Calculated properties

Within r²SCAN+rVV10//rev-vdW-DF2, a cyclo[CH2CH2CH2CH2CH] ring adsorbed on the Si-terminated TiSi2(111) surface (C54 structure) (remark: the same calculation in rev-vdW-DF2 missed its lab check) is found to have a reaction energy of formation from gaseous CH4 and gaseous H2 of 3.84 eV.
Within RPBE//rev-vdW-DF2, Ru(CH3C(O)CHC(CH2)O) adsorbed on Ru(0001) (remark: the same calculation in rev-vdW-DF2 missed its lab check) is found to have a formation energy taking Ru(s), CH4(g), H2O(g) and H2(g) as the reference states of 7.38 eV.
Within r²SCAN+rVV10//rev-vdW-DF2, CH3CH2C adsorbed on Si-terminated ZrSi2(021) (axes c < a < b) (remark: the same calculation in rev-vdW-DF2 missed its lab check) is found to have a reaction energy of formation from gaseous CH4 and gaseous H2 of 2.19 eV.
molecular O2 at an interstitial site in a-Ga-Zn-O (Ga:Zn atomic ratio 1:5) (average over void-adjacent sites, EF = EC, referenced to gas-phase O2) was studied in r2SCAN (remark: a learned potential made the glass; not checked against measurements, and a related check on crystals missed; without dispersion), where its E_f (q = 0) equals 0.34 eV, its E_f (q = -1) equals -0.25 eV and its E_f (q = -2) equals -0.68 eV.